Pt6Ga8Al (R-3); r2SCAN meta-GGA; ε2^inter(3 eV) 15; ε2^inter(5 eV) 7.8